Li2ZrBr6 [P-31m] was studied in r2SCAN+rVV10 shifted to the HSE06 gap, where its n_∞ equals 2.00, its high-frequency dielectric constant ε_∞ equals 3.99, its 589 nm refractive index equals 2.08, its Δn (long-wavelength limit) equals 0.020, its refractive-index anisotropy at 589 nm equals 0.019 and its Abbe number equals 16.